Computed values

## orthorhombic TiNiSi (Pnma), at 3 GPa
DFT-PBEsol results
density of states within about 0.4 eV of the Fermi energy: 0.521 states/eV per atom

## PbSiGe2 (P1), P1 order with 58% unlike pairs
DFT-PBE results
density of states within about 0.4 eV of the Fermi energy: 0.150 states/eV per atom
ΔE relative to the Cm configuration: 20.23 meV atom⁻¹

## H3Cu2O3I (R-3m)
rSCAN results
density of states within about 0.4 eV of the Fermi energy: 0.274 states/eV per atom
near-E_F spin polarization: -79.67 %
highest spin magnetic moment among all atomic sites: 0.647 μB

## yttrium scandium indium phosphide Y3Sc2InP6 (P3m1)
DFT-PBEsol results
density of states within about 0.4 eV of the Fermi energy: 0.182 states/eV per atom
shear modulus (VRH average): 50.34 GPa
Young's modulus (Voigt–Reuss–Hill average): 128.2 GPa
elastic stiffness c11: 165.8 GPa
elastic stiffness c12: 52.60 GPa
elastic stiffness c13: 64.75 GPa

## ordered CoGe0.625Si0.375 (R3)
DFT-PBE results
density of states within about 0.4 eV of the Fermi energy: 0.469 states/eV per atom

## Au7Ag3Sn2Bi3 intermetallic (P3m1), at 6 GPa
LDA (VWN) results
density of states within about 0.4 eV of the Fermi energy: 0.342 states/eV per atom

## titanium vanadium germanide Ti3V2Ge3 (P63/mcm), -1.6% uniaxial strain along [0001]
DFT-r2SCAN results
density of states within about 0.4 eV of the Fermi energy: 0.660 states/eV per atom
strain energy E_s: 4.395 meV atom⁻¹
uniaxial stress (tension positive): -5.731 GPa

## Ti12In2TlSn intermetallic (P-6m2)
DFT-r2SCAN results
density of states within about 0.4 eV of the Fermi energy: 1.070 states/eV per atom

## Cu3Se2Te (P3m1)
DFT-PBEsol results
density of states within about 0.4 eV of the Fermi energy: 0.352 states/eV per atom

## InAl5N3As3 (P3m1)
DFT-PBE results
density of states within about 0.4 eV of the Fermi energy: 0.188 states/eV per atom

## In6AlP5As2 (I4mm)
DFT-PBEsol results
density of states within about 0.4 eV of the Fermi energy: 0.415 states/eV per atom

## strontium ruthenium tin oxide Sr2RuSnO6 (P4/mbm)
DFT-PBEsol results
density of states within about 0.4 eV of the Fermi energy: 0.324 states/eV per atom
near-E_F spin polarization: -8.37 %
highest spin magnetic moment among all atomic sites: 0.675 μB
ΔE relative to the I4/m configuration: -33.01 meV atom⁻¹

## TiTaNbC3 (P-3m1), P-3m1 order with 33% unlike pairs
DFT-PBEsol results
density of states within about 0.4 eV of the Fermi energy: 0.314 states/eV per atom
ΔE relative to the P3m1 configuration: 0.221 meV atom⁻¹

## Li3Ag3H5Br (P3m1)
PBE+D3(BJ) results
density of states within about 0.4 eV of the Fermi energy: 0.073 states/eV per atom

## niobium monotelluride (P63/mmc)
rVV10 results
density of states within about 0.4 eV of the Fermi energy: 0.717 states/eV per atom

## CuFe2Se4 (Fd-3m)
DFT (LDA) results
density of states within about 0.4 eV of the Fermi energy: 0.922 states/eV per atom
near-E_F spin polarization: -35.08 %
highest spin magnetic moment among all atomic sites: 0.505 μB

## PtNi3Si4 (Pm), -1.6% biaxial strain in the (001) plane
DFT-PBEsol results
density of states within about 0.4 eV of the Fermi energy: 0.290 states/eV per atom
strain energy E_s: 6.482 meV atom⁻¹
average in-plane stress (tensile positive): -5.046 GPa

## hafnium tungsten aluminum carbide Hf2W2AlC3 (P-3m1), +3% biaxial strain in the (0001) plane, other dimensions held
DFT-r2SCAN results
density of states within about 0.4 eV of the Fermi energy: 0.315 states/eV per atom
strain energy E_s: 37.88 meV atom⁻¹
average in-plane stress (tensile positive): 14.15 GPa

## NiAs-type MnSb (P63/mmc), spins alternating (0001) planes
RPBE results
density of states within about 0.4 eV of the Fermi energy: 0.832 states/eV per atom
highest spin magnetic moment among all atomic sites: 3.329 μB
total energy relative to the ferromagnetically initialized calculation: 115.8 meV per Mn atom
measured: MnSb (NiAs type, P63/mmc): ordered moment 3.3 μB (powder, for Mn, 293 K, magnetic form factor extrapolated to zero scattering vector, neutron diffraction)

## Cu2Cd5 intermetallic (P63/mmc), +1.5% uniaxial strain along [0001]
DFT-r2SCAN results
density of states within about 0.4 eV of the Fermi energy: 0.247 states/eV per atom

## Fe8Co7Ni (P4/mmm), -3% biaxial strain in the (001) plane, other dimensions held
r²SCAN+rVV10 results
density of states within about 0.4 eV of the Fermi energy: 0.511 states/eV per atom
near-E_F spin polarization: -55.78 %
highest spin magnetic moment among all atomic sites: 2.978 μB

## W6Ir5Pt intermetallic (Pmm2), at 10 GPa
revTPSS results
density of states within about 0.4 eV of the Fermi energy: 0.548 states/eV per atom

## IrMn intermetallic (P4/mmm)
PW91 results
remark: doubtful: the run may have ended in a false, metastable or unconverged electronic or spin state
density of states within about 0.4 eV of the Fermi energy: 1.030 states/eV per atom
highest spin magnetic moment among all atomic sites: 2.256 μB

## BAlAsSb (P3m1), at 4 GPa
DFT-PBEsol results
density of states within about 0.4 eV of the Fermi energy: 0.078 states/eV per atom

## tungsten zirconium nitride W2ZrN3 (P3m1)
r²SCAN+D3(BJ)+SOC results
density of states within about 0.4 eV of the Fermi energy: 0.465 states/eV per atom

## HfW2CN2 (P3m1), at 2 GPa
DFT-r2SCAN results
density of states within about 0.4 eV of the Fermi energy: 0.434 states/eV per atom

## Pt3Pd2Ni3Si4 (Pm), +0.5% uniaxial strain along [001]
DFT-r2SCAN results
density of states within about 0.4 eV of the Fermi energy: 0.195 states/eV per atom

## titanium aluminum nitride Ti5Al3N8 (C2/m)
DFT-PBEsol results
density of states within about 0.4 eV of the Fermi energy: 0.321 states/eV per atom

## niobium phosphide Nb3P (I-42m)
WC results
remark: doubtful: the average over energy may be far from the value at the Fermi level itself, and can even change the other way
density of states within about 0.4 eV of the Fermi energy: 0.837 states/eV per atom

## Si3NbSe8 (Pm-3m), at 4.5 GPa
RPBE results
density of states within about 0.4 eV of the Fermi energy: 0.534 states/eV per atom

## ScHfCo2 intermetallic (P4/mmm), P4/mmm order with 33% unlike pairs
DFT-PBE results
density of states within about 0.4 eV of the Fermi energy: 0.543 states/eV per atom
near-E_F spin polarization: 23.65 %
highest spin magnetic moment among all atomic sites: 0.837 μB
ΔE relative to the Fm-3m configuration: -8.869 meV atom⁻¹

## ordered Hf0.2Ti0.8Se2 (P-3m1), -1.5% biaxial strain in the (0001) plane
PBE+D3(BJ) results
density of states within about 0.4 eV of the Fermi energy: 0.305 states/eV per atom
strain energy E_s: 4.459 meV atom⁻¹
average in-plane stress (tensile positive): -2.067 GPa